Calculated properties

When Al2NiCuCo4 in Cmmm is calculated with PBEsol, the density of states within about 0.2 eV of the Fermi level is 1.331 states/eV per atom, the spin polarisation near the Fermi level is -67.18 % and the largest spin moment on one atom is 1.083 μB. When Zn2Cu2Pd in R-3m is calculated with HSE03, the density of states within about 0.2 eV of the Fermi level is 0.205 states/eV per atom.